DFT results

We ran r2SCAN on ScTiAs(001) surface [I4/mmm] and found that its electron work function is 2.48 eV. When Ba3ThTe7 [Imm2] is calculated with r²SCAN's bands fitted to HSE06's (with spin-orbit coupling), the energy gap E_g of the band structure used, at the HSE06+SOC level is 0.66 eV. We ran strained cells' stresses (r²SCAN) on MgSiAsP [I212121] and found that its longitudinal elastic constant supplied to AMSET is 118 GPa. When NbVCr(013) surface [Imma] is calculated with r2SCAN, the E_surf is 2.85 J m⁻². When La3Ta2N6 [I4/mmm] is calculated with Eliashberg theory (on r²SCAN's linear response, with PBEsol's spin-orbit correction), the Sommerfeld coefficient γ (r2SCAN, SOC-corrected where applicable) is 4.40 mJ/(mol K²), the anisotropic Migdal–Eliashberg critical temperature T_c (r²SCAN, SOC-corrected where applicable) is 0.6 K, the electron-phonon coupling constant λ is 0.41, the superconducting critical temperature T_c from the isotropic Eliashberg equations is 0.5 K, the clean-limit λ_L (r2SCAN, SOC-corrected where applicable) is 86 nm and the ξ_clean (r²SCAN, incl. spin-orbit coupling correction, if any) is 1199 nm. We ran r2SCAN on Rh3Sb [Pm-3m] and found that its net magnetization is 0.00 μB per atom. We ran r2SCAN on NaSr7Ru2O12 [R32] and found that its incompressibility is 105 GPa. When Tm2Ta2C3 [C2/m] is calculated with r2SCAN, the shear modulus is 126 GPa and the Young's modulus (Y) is 303 GPa.